{"formula": "rock-salt RbCl", "xc": "PBEsol", "Hill shear modulus [GPa]": 8.39, "Young's modulus (Voigt–Reuss–Hill average) [GPa]": 21.53, "elastic stiffness coefficient c11 [GPa]": 38.87, "elastic stiffness coefficient c12 [GPa]": 5.40, "elastic stiffness coefficient c44 [GPa]": 5.08, "Hill-averaged Poisson ratio": 0.283, "experimental value": "shear modulus 7.61 GPa (rock salt, 298 K, Hill average from single-crystal stiffnesses, ultrasonic pulse), Young's modulus 21 GPa (cubic, polycrystal, 293 K), C11 36.34 GPa (NaCl structure, single crystal, 298 K, adiabatic, ultrasonic), C12 6.2 GPa (rock salt, single crystal), C44 4.75 GPa (rock salt, single crystal), Poisson's ratio 0.295 (rock salt, 298 K, Hill average of single-crystal elastic constants, ultrasonic pulse)"}
{"formula": "Zr3ScRu4", "sg": "Im-3m", "xc": "PET-OMAD-S (machine-learned potential)", "Hill shear modulus [GPa]": 79.93, "Young's modulus (Voigt–Reuss–Hill average) [GPa]": 208.0, "highest Gamma-point phonon wavenumber of the calculated cell [cm-1]": 262.6, "ΔH_mix relative to ZrRu (Pm-3m) and ScRu (Pm-3m) [meV atom⁻¹]": -50.26, "Hill-averaged Poisson ratio": 0.301, "polycrystalline longitudinal sound velocity [km/s]": 5.566}